First-principles data

[HSE06, as a correction to r²SCAN+rVV10] (101̄1) rhombohedral Rb₃Na₂CuSb₂ surface (R3̄m): HSE06 ionisation potential (IP) for the lowest-energy facet = 1.90 eV, HSE06 electron affinity = 0.44 eV
[HSE06, as a correction to r²SCAN] monoclinic RbTa₃O₇(O₂) (C2/m), (100) facet: HSE06 ionisation potential (IP) for the lowest-energy facet = 5.48 eV, HSE06 electron affinity = 1.45 eV
[HSE06, as a correction to r²SCAN] (001) tetragonal Cs₃Pb₄CuF₁₂ surface (I4̄2m) (remark: a learned potential puts a cut that couldn't be used 0.08 J/m² lower; the crystal distorts in a learned potential): HSE06 ionisation potential (IP) for the lowest-energy facet = 4.61 eV, HSE06 electron affinity = 1.95 eV
[HSE06, with the vacuum from r²SCAN] hexagonal Nd₃WO₆(BO₃) (P6₃), (112̄0) facet (remark: 4f levels left out): HSE06 ionisation potential (IP) for the lowest-energy facet = 6.12 eV
[HSE06, as a correction to r²SCAN+rVV10] (100) tetragonal TlIn₇P₈S₃₂ surface (I4̄): HSE06 ionisation potential (IP) for the lowest-energy facet = 7.25 eV, HSE06 electron affinity = 4.45 eV
[HSE06, as a correction to r²SCAN+rVV10] (001) orthorhombic HfNF surface (Pmmn): HSE06 ionisation potential (IP) for the lowest-energy facet = 5.99 eV, HSE06 electron affinity = 2.52 eV
[HSE06, as a correction to r²SCAN+rVV10] Hf(CN2)2 (Pbcn), (010) surface: HSE06 ionisation potential (IP) for the lowest-energy facet = 7.53 eV, HSE06 electron affinity = 3.40 eV
[HSE06, as a correction to r²SCAN+rVV10] (0001) trigonal PbHg₂S₂O₆F₈ surface (P3̄): HSE06 ionisation potential (IP) for the lowest-energy facet = 9.16 eV, HSE06 electron affinity = 5.89 eV
[HSE06, as a correction to r²SCAN+rVV10] InO(OH) (Pmn21), (010) surface (remark: about 1.2 eV more on a face of like energy): HSE06 ionisation potential (IP) for the lowest-energy facet = 6.26 eV, HSE06 electron affinity = 2.55 eV